Formula; Symmetry; System; Method; Remark; Result
dissociative electron attachment to gas-phase GeHBr yielding GeH⁻ + Br; -; -; B2GP-PLYP-D3(BJ)//ωB97X-D3(BJ); not checked against measurements; thermochemical threshold energy at 0 K 2.37 eV
β-Si3N4(0001) with 6.0 Si-H and 6.0 NH per nm²; -; reaction aniline → NHPh* + H* (by N-H scission, opening one of the surface's Si-N bonds), 1.50 nm² cell, gas at 10 Pa; transition-state theory on rev-vdW-DF2//r2SCAN+rVV10; "this method missed its lab check on sticking probabilities; with estimated vibrations"; log10 of the rate constant of the reaction from the adsorbed state in s⁻¹ (250 °C) -5.9
gas-phase reaction InMe2(dmp) + HF → InMe2F + NMe2Pr; -; dmp: 3-dimethylaminopropyl; ωB97M(2)//PBE0-D3(BJ); not checked against measurements; reaction enthalpy at 298 K -43.3 kJ/mol
Ru; P63/mmc; Ti on Ru's site at the I1 stacking fault on (0001); r2SCAN meta-GGA; -; "Bader charge of Ti (on the site nearest the fault plane) 1.45 e; distance from Ti to its nearest atom (on the site nearest the fault plane) 2.68 Å; Bader charge of Ti (far from the fault) 1.45 e; distance from Ti to its nearest atom (far from the fault) 2.651 Å; relaxation volume (far from the fault) 1.8 Å³"
(110)-cut slab of B1-MgO (Fm-3m) with 10 cationic layers and vacuum on both sides; -; 2×2 cell, with 2 × (O replaced by 2 F) on each face per 50 Å² cell; one-shot HSE06 on r2SCAN+rVV10 orbitals and geometries; not checked against measurements; "surface energy (mean of both faces, relative to the crystal and free HF and H2O at 0 K) 0.0 J/m2; energy relative to the bulk rock salt (Fm-3m) phase and free HF and H2O at 0 K 6.6 meV per cation; energy change from the bare film (per O replaced by 2 F, taking up HF and giving off H2O, negative if favorable) -3.663 eV; change in ionisation energy from the bare film (from the bulk band edge, mean of both faces) 1.86 eV"
bare monoclinic HfO2(001); -; C atom (bonded to 2 O and C, and to O of the surface) of intact adsorbed acetic acid, coverage 0.95 per nm²; r2SCAN ΔSCF on r2SCAN+rVV10 geometries; "its lab check passed, but had no case like this; the surface is metastable, as it has a lower form; at best metastable, as a reacted form is lower; a bond of the surface opens"; core-level C 1s binding energy (from the vacuum level of the adsorbate-free surface, calibrated to one measured line) 295.17 eV
a-In–Ga–Zn–O with cation ratio In:Ga:Zn = 10:1:1; -; "In atom (with a share of the trapped electrons; neighbours O at 2.12, 2.14, 2.15 and 2.21 Å; nearest metal In at 2.90 Å; 1.83 Å from the defect) at an O vacancy (charge 0; the missing O was bonded to 2 In and 1 Ga; nearest metals In at 1.7 Å, In at 1.8 Å, Ga at 2.2 Å, In at 3.6 Å and Zn at 3.8 Å)"; r2SCAN meta-GGA; "not checked against measurements; a learned potential made the glass; it may ionize in a larger cell; with the core hole its sign may differ"; "initial-state In 1s binding-energy shift (relative to its element's mean in the defect-free film) 0.21 eV; initial-state In 1s binding-energy shift (relative to the same atom without the defect) 0.22 eV"
HF2⁻ attack with Si–N bond breaking at the Si(OH)2-NH site of a Si(OH)2NH(SiH2NH) ring cluster representing silicon nitride in aqueous medium; -; 3 added explicit waters, c(etchant) = 1 mol/L, direct no-adduct path instead of the lowest path located; PBE0-D3(BJ)/SMD//B3LYP-D4; "this method missed its lab check; ωB97M-V's Si-N barriers are far below those from measured etch rates"; Gibbs energy barrier at 25 °C (largest rise from the reactants or any minimum reached first) 44.9 kJ/mol
amorphous SiO2 with 4.1 OH per nm²; -; "reaction O-H* + O-Ru(EtCp)* → (O)2Ru* + EtCpH (later ligand exchange; following O-H* + Ru(EtCp)(dmpd) → O-Ru(EtCp)* + Hdmpd; the grafted Ru is bonded to one O and one OH of the surface; dmpd = 2,4-dimethylpentadienyl), 1.45 nm² cell"; r2SCAN+rVV10; one patch of a glass that a learned potential made; zero-point correction to the activation barrier -0.10 eV
IrO(acac)(ad) → Ir(acac)(ad) + O(ad) on iridium (211); -; acac: acetylacetonate; harmonic transition-state theory on rev-vdW-DF2; "this method missed its lab check on barriers; the barrier may be too low, as DFT didn't follow the whole path"; "log10 of the forward rate constant in s⁻¹ (200 °C) 6.9; log10 of the forward rate constant in s⁻¹ (300 °C) 8.0; log10 of the forward rate constant in s⁻¹ (400 °C) 8.7; log10 of the backward rate constant in s⁻¹ (300 °C, per site at unit coverages) 4.6"
gaseous [MoCl4]2; -; -; ωB97M(2)//PBE0-D3(BJ); a ground state's spin is unsure; energy of the broken-symmetry singlet relative to the quintet 1.6 kJ/mol
the gas-phase dissociative electron attachment e⁻ + InMe(tBu) → In(tBu) + CH3⁻; -; -; ωB97M-V//ωB97X-D3(BJ); not checked against measurements; thermochemical threshold energy at 0 K 1.15 eV
clean Mo(110) surface; -; "reaction IMe → C5H7N2* + H* (by C-H scission; IMe = 1,3-dimethylimidazol-2-ylidene), 1.12 nm² periodic slab, gas held at 10 Pa"; transition-state theory on rev-vdW-DF2//r2SCAN+rVV10; this method missed its lab check on sticking probabilities; "Arrhenius activation energy of the reaction from the adsorbed state (250 °C) 0.78 eV; log10 of the rate constant of the reaction from the adsorbed state in s⁻¹ (250 °C) 5.3; log10 of the reverse rate constant in s⁻¹ (250 °C) 1.3; log10 of the reaction probability per collision (250 °C) 0.0"
bare silicon (001) surface with a 2×1 reconstruction; -; gain peak (mostly the symmetric Si-H stretch of SiH3 bonded to Ge) in the infrared difference spectrum (after less before, reacting groups only, field normal to the surface, 20 cm-1 line width) of the step SiH4(g) → SiH3* + H* (at neighbouring atoms of two dimers in one row (bare Ge and bare Ge)), 2.4 nm² surface cell; r2SCAN+rVV10; "not checked against measurements; this method's intensities are noisy on Si and Ge, and weak ones by twofold or more; the product may have lower forms"; infrared intensity gained (per cell, as that of one line of the same height) 21 km/mol
InGaZnO4 with an amorphous structure; -; "Zn atom (bonded to 4 O; 3.43 Å from the defect) at an O vacancy (charge 0; the missing O was bonded to 3 In and 1 Ga; nearest metals In at 1.8 Å, In at 2.0 Å, In at 2.2 Å, Ga at 2.4 Å and Ga at 3.3 Å)"; HSE06 on r2SCAN geometries; "such values missed their lab check; a learned potential made the glass"; quadrupole coupling C_Q of ⁶⁷Zn -22.3 MHz
gaseous RhCp(NH3); -; name: ammine(cyclopentadienyl)rhodium; ωB97X-D3(BJ); -; "shortest Rh-C distance (center to ligand) 2.213 Å; longest Rh-C distance (center to ligand) 2.331 Å; Rh-N distance 2.197 Å; Cp-Rh-N angle 147 degrees"
isolated slab of 6 cation layers cleaved from bulk α-Al2O3 (corundum, R-3c) along the (11-20) plane; -; planes indexed using lattice constants 4.8, 4.8, 13.0 Å, after adsorption of 2 HCl on each face of the 36 Å² cell; LDA on r2SCAN+rVV10 geometries; "not checked against measurements; sensitive to the arrangement of H"; magnitude of the difference between its faces' vacuum levels 0.01 eV
Ge–Ge oxidation by H2O2(aq) in the GeF3-GeH3 cluster model of Ge; -; 1 M etchant, +3 explicit H2O, multi-step oxidation; PBE0-D3(BJ)/SMD//B3LYP-D4; "this method missed its lab check; B3LYP-D4 and ωB97M-V disagree, so the saddle may be misplaced; ωB97M-V's barriers for Ge and SiGe are far above those from measured etch rates"; "Gibbs energy barrier at 25 °C (largest rise from the reactants or any minimum reached first) 82.8 kJ/mol; log10 of the Eyring rate per bond in s⁻¹ (25 °C, 1 mol/L of etchant) -1.7"
H segregated at the Σ3 (112)[1-10] symmetric tilt grain boundary in fcc Cu; -; solute coverage of one atom per 0.63 nm²; r2SCAN meta-GGA; only its sign was checked against measurements; "Rice-Wang change in the work of separation per solute atom (negative if embrittling) (solute at its most stable site on either fracture surface) -0.74 eV; change in the work of separation per area (solute at its most stable site on either fracture surface) -0.19 J/m²"
bixbyite In2O3; -; interstitial Li (Li_i) diffusion, path: the lowest for long-range travel, charge +1; DFT (PBEsol); not checked against measurements; "lowest principal value of the saddle's elastic dipole less the ground state's orientation average (positive if it expands the crystal) -4.4 eV; middle principal value of the saddle's elastic dipole less the ground state's orientation average (positive if it expands the crystal) 0.9 eV; highest principal value of the saddle's elastic dipole less the ground state's orientation average (positive if it expands the crystal) 2.2 eV"
the gas-phase dissociative ionization e⁻ + CN → N + C⁺ + 2 e⁻; -; parent molecule: cyano radical; PBE0-D3(BJ)//ωB97X-D3(BJ); not checked against measurements; thermochemical threshold energy at 0 K 19.11 eV
reaction Al(CH3)2(Cp)* → Al(CH3)2* + (Cp)* on Al-terminated RuAl(100); -; -; optB88-vdW//rev-vdW-DF2; this method puts whole depositions too far uphill; reaction energy (each species adsorbed separately) 0.16 eV
clean TiN(100); -; "reaction MoOCl4 → MoOCl3* + Cl* at a full inhibitor layer of ethanol (bound by EtOH → C2H5O* + ½ H2; 6.7 per nm²), surface cell area 1.78 nm²"; optB88-vdW//r2SCAN+rVV10; "not checked against measurements; the adsorbed precursor is ionized, so this holds only at about one per cell"; activation barrier (from the adsorbed state) 0.86 eV
ordered In0.125Al0.875N; Cm; Zr on the Al site (Zr_Al), at the 4b lattice site of an ordered alloy, with 4 nitrogen neighbours averaging 1.90 Å from the site, atoms exchanged with the pure elemental phases; rev-vdW-DF2 with HSE06 band edges; not checked against measurements; "formation energy with Fermi level in mid gap 0.41 eV; most stable charge with Fermi level in mid gap 1 e"